We ran HSE06 on W_Hf–V_Hf in HfZrO4 [Pc] (chemically ordered alloy, most stable configuration at every charge state) (remark: energies and stresses disagree on it; not checked against measurements) and found that its pressure coefficient of the transition level's height above the valence band (-2/-3) is 11 meV/GPa and its pressure coefficient of the transition level's depth below the conduction band (-2/-3) is 0 meV/GPa.
We ran harmonic transition-state theory on r2SCAN+rVV10//rev-vdW-DF2 on SiH3N(CH3)2(a) → SiH2N(CH3)2(a) + H(a) on the Mo(111) facet (remark: the same calculation in rev-vdW-DF2 missed its lab check on barriers; it probably has a faster way to split) and found that its log10 of the forward rate constant in s⁻¹ (200 °C) is 12.8, its log10 of the forward rate constant in s⁻¹ (300 °C) is 12.8, its log10 of the forward rate constant in s⁻¹ (400 °C) is 12.9, its log10 of the backward rate constant in s⁻¹ (300 °C, per site at unit coverages) is -2.7 and its log10 of the reaction probability per collision from the gas (300 °C) is 0.0.
We ran harmonic transition-state theory on rev-vdW-DF2 on the reaction NbI* + H* → Nb* + HI* on Si-terminated NbSi2(10-12) (remark: this method missed its lab check on barriers; the surface itself rearranges) and found that its log10 of the backward rate constant in s⁻¹ (300 °C, per site at unit coverages) is 11.8.
When HCOOH* dissociation into HCO* and OH* on Ir(111) is calculated with rev-vdW-DF2 (remark: this method missed its lab check), the activation barrier from the adsorbed reactant is 0.39 eV and the energy of the transition state relative to the gas-phase reactant is -0.35 eV.
When an inhibitor layer of hexanethiol (bound by HexSH → C6H13S* + ½ H2) on bare W(110) surface (slab cell with a surface area of 1.48 nm²) is calculated with rev-vdW-DF2//r2SCAN+rVV10 (remark: r2SCAN+rVV10 missed its lab check on layers' densities and losses), the reaction energy per added molecule (from 4 to 4.7 per nm²) is -2.31 eV, the reaction energy per added molecule (from 4.7 to 5.4 per nm²) is -1.86 eV, the reaction energy per added molecule (from 5.4 to 6.1 per nm²) is -2.00 eV and the reaction energy per added molecule (from 6.1 to 6.7 per nm²) is 0.64 eV.
We ran DD-RSH-CAM on Na on Si's site in Si2ON2 [Cmc21] (remark: this charge state isn't settled) and found that its distance from the Na atom to its nearest neighbour, O (charge +3) is 2.15 Å, its displacement of the Na atom from the lattice site (charge +3) is 2.50 Å, its distance from the Na atom to its nearest neighbour, O (charge +1) is 2.09 Å, its displacement of the Na atom from the lattice site (charge +1) is 3.00 Å, its distance from the Na atom to its nearest neighbour, O (charge 0) is 2.11 Å and its displacement of the Na atom from the lattice site (charge 0) is 2.46 Å.
When a random distribution of interstitial carbon in NiSi [Pnma] (concentration of 6.2 per 100 lattice sites, initially placed at the site identified by a DFT search, no lattice vibrations, isotropic average) is calculated with PBEsol + Kubo-Greenwood (remark: not checked against measurements; the interstitials may not be on their most stable site; another site could change it twofold or more; a cell changed shape, which a film might not allow; not fully relaxed), the residual resistivity is 142 μΩ cm and the residual resistivity per defect concentration is 23 μΩ cm per % of sites.
When the reaction Pt(acac)2(g) + SiH4(g) → PtSi(s) + 2 CH3C(O)CHCCH2(g) + H2(g) + 2 H2O(g) (acac: acetylacetonate) is calculated with r2SCAN+rVV10//rev-vdW-DF2 (remark: this method missed its lab check, putting depositions too far uphill), the electronic reaction energy is 0.94 eV, the reaction free energy with each gas at 1 bar (200 °C) is -1.69 eV, the reaction free energy with each gas at 1 bar (300 °C) is -2.20 eV and the reaction free energy with each gas at 1 bar (400 °C) is -2.72 eV.
We ran RPBE-D3//r2SCAN+rVV10 on atomic Cl adsorbed on graphite(0001) (coverage 0.77 per nm²) (remark: not checked against measurements) and found that its adsorption energy (negative if bound) is -0.96 eV and its adsorption energy (against half a free Cl2 molecule) is 0.33 eV.
When the cleavage of the Si–Si bond in the Si cluster model Si(OH)3-SiH3 by H3PO4 in water (3 additional explicit water molecules, 1 M etchant, associative mechanism) is calculated with r2SCAN-D4/SMD//B3LYP-D4 (remark: this method missed its lab check; the change with temperature is unreliable), the log10 of the Eyring rate per bond in s⁻¹ (80 °C, 1 mol/L of etchant) is -2.4 and the log10 of the Eyring rate per bond in s⁻¹ (160 °C, 1 mol/L of etchant) is -1.6.
We ran r2SCAN on an O atom (bonded to 4 In; 3.82 Å from the defect) at an O vacancy (charge +2; the missing O was bonded to 3 In; nearest metals In at 2.2 Å, In at 2.4 Å, In at 2.6 Å, In at 3.2 Å and Zn at 3.3 Å) in a-InZnO (In:Zn = 2:1) (remark: not checked against measurements; a learned potential made the glass; without the cell's charged background, about 0.2 eV higher per unit of positive charge; with the core hole its sign may differ) and found that its initial-state O 1s binding-energy shift (relative to its element's mean in the defect-free film) is -0.05 eV and its initial-state O 1s binding-energy shift (relative to the same atom without the defect) is -0.05 eV.
We ran DD-r2SCAN on Mg on Si's site next to Sn on Si's site in alpha-quartz SiO2 [P3221] (net spin 1 μB at charge -1 and 0 μB at charge -2, in a metastable form at charge -2) (remark: such values missed their lab check) and found that its relaxation energy (charge -1, from the geometry of charge -2) is 1.46 eV and its relaxation energy (charge -2, from the geometry of charge -1) is 1.75 eV.